{"compound": "InAs (F-43m) with Ge on 6.25% of the In sites (1.1×10²¹ cm⁻³)", "system": "periodic array of neutral dopants, at the undoped r2SCAN+rVV10 lattice, no spin-orbit coupling", "method": "r²SCAN", "remark": "not checked against measurements", "E_F − E_C (rigid-band approximation, undoped host at the same electron concentration) [eV]": 1.450, "DOS(E_F) of the pristine host under equivalent rigid-band electron doping [per eV per cm³]": 5.3e+21}
{"compound": "C–Ir pair (neutral atoms, isolated)", "system": "zero of energy at infinitely separated atoms, lowest electronic state obtained", "method": "scalar-relativistic CCSD(T)", "remark": "not checked against measurements; lacks spin-orbit coupling, which matters here", "interaction energy ΔE_int at 1.4 Å [eV]": -4.276}
{"compound": "wurtzite AlN", "space_group": "No. 186", "system": "Oᵢ center, global-minimum configuration found for each charge state", "method": "DD-r2SCAN", "remark": "the same atoms are lower as another defect; not checked against measurements", "defect relaxation volume in charge state +1 at E_F = E_VBM [Å^3]": 10.5, "relaxation volume of the defect with charge +1, electron chemical potential at the CBM [Å^3]": 17.5, "biaxial strain coefficient of the formation energy ((001) plane, tensile strain positive) in charge state +1, Fermi energy at the valence-band maximum [meV/%]": -137, "minimum ∂E_form/∂ε over orientations, uniaxial tension along [100] with lateral relaxation, charge state +1, Fermi level at E_v [meV/%]": -73, "maximum strain derivative of the defect formation energy over orientations, uniaxial tension along [100], charge state +1, Fermi level at the VBM [meV/%]": 1}
{"compound": "the reaction CH2NH* → CHNH* + H* on MnP-type RhSi(011)", "method": "non-spin-polarized r2SCAN+rVV10//rev-vdW-DF2", "remark": "the same calculation in rev-vdW-DF2 missed its lab check; these minima needn't be the lowest", "forward activation energy from the local minimum immediately preceding the transition state [eV]": 0.686, "reverse activation barrier from the local minimum immediately after the transition state [eV]": 0.784}
{"compound": "reaction Ir(EtCp)(cod)* → Ir(cyclo[C(CHCH3)CHCHCHCH])(cod)* + H* on Ir(111) precovered with 0.6 (EtCp) per nm²", "system": "1.61 nm² cell, cod: 1,5-cyclooctadiene", "method": "harmonic transition-state theory on RPBE//rev-vdW-DF2", "remark": "may be too fast, as any rise to the separated fragments isn't counted; the reactant is unbound in this method, so this means little", "lg(k_fwd/s⁻¹) at 200 °C": 3.1, "lg(k_fwd/s⁻¹) at 300 °C": 4.8, "lg(k_fwd/s⁻¹) at 400 °C": 6.0}
{"compound": "an isolated pair of neutral Sc and As atoms", "system": "lowest electronic state found, positive if the As end is positive", "method": "scalar-relativistic r2SCAN", "net electric dipole at a pair distance of 1.2 Å [D]": -1.31, "net electric dipole at a pair distance of 1.3 Å [D]": -1.60, "net electric dipole at a pair distance of 1.4 Å [D]": -0.33, "net electric dipole at a pair distance of 1.5 Å [D]": -1.40, "net electric dipole at a pair distance of 1.6 Å [D]": -2.21, "net electric dipole at a pair distance of 1.8 Å [D]": -4.43}
{"compound": "H-covered Si(100)-p(2×1) with all dimers doubly occupied (one H per dimer Si)", "system": "Ir atom (in C10H14IrO4; bonded to 4 O, and to Si of the surface) of the adsorbed product of the step Si-H* + Ir(acac)3 → Si-Ir(acac)2* + Hacac, at a coverage of 0.85/nm²", "method": "r2SCAN ΔSCF on r2SCAN+rVV10 geometries", "remark": "its lab check passed, but had no case like this; its calibration, in a metal, may not carry over; the product may have lower forms; less sure for a transition metal in a compound", "Ir 4f7/2 XPS binding energy referred to the vacuum level of the surface before adsorption and calibrated to a single measured peak [eV]": 66.28}
{"compound": "As on In's site in free-standing monolayer InSe", "method": "dielectric-dependent range-separated hybrid r2SCAN", "remark": "such values missed their lab check", "transition level ε(2+/+) measured from the VBM [eV]": 0.57, "transition level ε(2+/+) measured down from the CBM [eV]": 2.61, "(+2/+1) transition level referenced to vacuum [eV]": -6.38, "transition level ε(+/0) measured from the VBM [eV]": 1.14, "transition level ε(+/0) measured down from the CBM [eV]": 2.04, "(+1/0) transition level referenced to vacuum [eV]": -5.81}
{"compound": "AlH2I adsorbed on Al/Sc-terminated Al3Sc(111)", "method": "RPBE//rev-vdW-DF2", "remark": "the same calculation in rev-vdW-DF2 missed its lab check; some starts fell apart, so it may be short-lived", "energy of adsorption (negative = exothermic) [eV]": -1.18, "energy of formation from Al(s), HI(g) and H₂(g) [eV]": -1.30}
{"compound": "Ta", "space_group": "No. 229", "system": "exchange of a solute Sn atom with a neighboring Ta vacancy, d = 2.86 Å, Δ(x, y, z) = (0.5, 0.5, 0.5) in fractional coordinates", "method": "RPBE", "remark": "not checked against measurements", "energy barrier E_b [eV]": 0.60}
{"compound": "gas-phase dissociative electron attachment e⁻ + BH2(OEt) → BH2⁻ + OEt", "method": "CCSD(T)//ωB97X-D3(BJ)", "remark": "not checked against measurements; a ground state's spin is unsure; a structure keeps a stray imaginary mode", "thermochemical threshold at 0 K [eV]": 5.77}
{"compound": "gas-phase reaction BCl3(py) → BCl3 + pyridine", "system": "py: pyridine", "method": "a collision-limit estimate on PBE0-D3(BJ)", "remark": "not checked against measurements", "upper limit of log10 k∞ (k∞ in s⁻¹) at 200 °C": 5.8, "upper limit of log10 k∞ (k∞ in s⁻¹) at 300 °C": 8.0, "upper limit of log10 k∞ (k∞ in s⁻¹) at 400 °C": 9.5}
{"compound": "missing O atom with H added, near the boundary of amorphous SiO₂ on amorphous InGaZnO₄", "system": "6.3 Å from interface 2 on the amorphous InGaZnO₄ side", "method": "HSE06", "remark": "one site in one model; the passivant doesn't stay bonded at the defect", "total spin moment in charge state +3 [μ_B]": 0.00, "shortest interatomic distance from the H atom to a bonded neighbour, O, charge state +3 [Å]": 0.963, "q_IAO(H), charge state +3 [e]": 0.38}
{"compound": "baddeleyite-type HfO₂", "system": "La_Hf center, charge state -1, free-carrier scattering neglected, defect concentration 1×10²⁰ cm⁻³, lattice parameters a < b < c", "method": "HSE06 (partly with r2SCAN force constants) + T-matrix and Boltzmann transport", "remark": "the same calculation in r2SCAN missed its lab check on dopants that give free carriers; the defect's scattering is probably a little low; the host's anharmonic force constants fit less well than usual", "lattice thermal conductivity along the a axis at 300 K [W m-1 K-1]": 11.2, "κ_L along b at 300 K [W m-1 K-1]": 12.0, "lattice contribution to the thermal conductivity normal to both the a and b axes at 300 K [W m-1 K-1]": 9.48}
{"compound": "CuMg₂", "space_group": "No. 70", "system": "orientation-averaged, single crystal, totally diffuse boundaries (p = 0), shortest axis a, longest c", "method": "RPBE + a Boltzmann size-effect model", "remark": "not checked against measurements; its bulk resistivity comes from a calculation that missed its lab check", "square-wire resistivity at 295 K and 5 nm linewidth [uOhm cm]": 32.9, "square-wire resistivity at 295 K and 10 nm linewidth [uOhm cm]": 19.7, "square-wire resistivity at 295 K and 20 nm linewidth [uOhm cm]": 13.0, "square-wire resistivity at 295 K and 50 nm linewidth [uOhm cm]": 8.85}
{"compound": "bare W(100) surface", "system": "one impact of a neutral 25 eV He atom, incident along the normal, on a line that passes 0.77 Å from W at the top and 1.23 Å from W 1.5 Å below the top, slab at 0 K, at the moment of the greatest force on the projectile", "method": "RPBE on r2SCAN geometries", "remark": "not checked against measurements; one trajectory, not a mean", "P.E. w.r.t. the resting slab and a non-interacting projectile [eV]": 22.98}
{"compound": "polar Pca21 HfO₂ containing 6.25 Sr atoms per 100 cation sites and 3.12 compensating vacancies per 100 O sites (dopants successively filling adjacent cation sheets normal to [001])", "system": "fully relaxed Hf₃₀Sr₂O₆₂ supercell", "method": "LDA", "remark": "not checked against measurements", "mean optical dielectric constant": 5.04}
{"compound": "reaction Cu(P(CH3)3)(acac)* → Cu(P(CH3)3)* + acac* on Al-terminated θ-CuAl2(001)", "system": "acac: acetylacetonate", "method": "rev-vdW-DF2", "remark": "this method missed its lab check; a bond is so stretched that an adsorbate may be little more than its pieces; the barrier may be too low, as DFT didn't follow the whole path", "forward activation barrier from the adsorbed reactant [eV]": 0.18}
{"compound": "amorphous phase of In-Ga-Zn-O with 1:3:2 cation stoichiometry", "system": "O atom (bonded to 1 In and 2 Ga; to 2 In and 2 Ga without the defect; 2.60 Å from the defect) at an O vacancy holding one H (charge +1; as H on metal; the missing O was bonded to 2 In, 1 Ga and 1 Zn; nearest metals In at 2.1 Å, In at 2.2 Å, Ga at 2.2 Å, Zn at 2.6 Å and Zn at 3.6 Å)", "method": "r²SCAN", "remark": "such values missed their lab check; a learned potential made the glass", "¹⁷O quadrupolar coupling constant C_Q [MHz]": 5.59, "EFG tensor asymmetry": 0.05}
{"compound": "aqueous Si-N scission with HF as the etching species (Si(CH₃)(NH₂)₂-NHSiH₃ cluster for SiCN)", "system": "3 extra explicit H2O, [etchant] = 1 M, associative pathway", "method": "PBE0-D3(BJ)/SMD//B3LYP-D4", "remark": "this method missed its lab check", "ΔG(INT3, adduct) vs. separated reactants at 25 °C [kJ mol⁻¹]": -47.2, "Gibbs free energy of TS4 (Si–F bond formation) relative to the separated reactants at 25 °C [kJ mol⁻¹]": -3.3, "G(INT4, adduct) − G(separated reactants) at 25 °C [kJ mol⁻¹]": -34.0, "ΔG of the fifth intermediate (adduct) vs. separated reactants at 25 °C [kJ mol⁻¹]": 3.3, "Gibbs energy of the sixth transition state relative to the separated reactants (H transfer, 25 °C) [kJ/mol]": 3.3, "Gibbs free energy of intermediate 6 (adduct) relative to the separated reactants at 25 °C [kJ mol⁻¹]": -3.0}
{"compound": "surface reaction SiHF₃_ads → SiF₃_ads + H_ads on single-crystal Mo(110)", "method": "RPBE//rev-vdW-DF2", "remark": "it probably has a faster way to split; no saddle, as the path falls straight to the products; the reactant is unbound in this method, so this means little; the top lies below the separated reactants or products", "top of the proposed energy profile, referenced to the adsorbed reactant [eV]": -0.03}
{"compound": "a-InGaZnO₄ (cooling rate 3 K/ps)", "system": "Zn atom (bonded to 5 O at 1.91 to 2.27 Å), sample 8, generated by quenching, no defect introduced", "method": "r2SCAN with semicore states", "remark": "such values missed their lab check; a learned potential made the glass", "QCC C_Q for Zn-67 [MHz]": 16.8}
{"compound": "gas-phase reaction NbF4(OH) → NbF4 + OH", "method": "a collision-limit estimate on CCSD(T)//PBE0-D3(BJ)", "remark": "not checked against measurements", "upper limit of log10 k∞ (k∞ in s⁻¹) at 200 °C": -28.2, "upper limit of log10 k∞ (k∞ in s⁻¹) at 300 °C": -20.1, "upper limit of log10 k∞ (k∞ in s⁻¹) at 400 °C": -14.5}
{"compound": "amorphous In2O3", "system": "O atom (bonded to 4 In; 3.31 Å from the defect) at an O vacancy holding one H (charge +1; as H on metal; the missing O was bonded to 4 In; nearest metals In at 2.0 Å, In at 2.5 Å, In at 2.6 Å, In at 3.0 Å and In at 3.7 Å)", "method": "HSE06 on r2SCAN geometries", "remark": "such values missed their lab check; a learned potential made the glass", "¹⁷O quadrupolar coupling constant C_Q [MHz]": -3.13}